compound  space group  functional  result
HfZr2TiO8  Pmm2  PBE  mean clamped-ion dielectric constant 6.093
Zr3GeO8  I-42m  PBEsol  calculated maximum gap around the Fermi energy 4.080 eV; calculated occupied-unoccupied gap 4.080 eV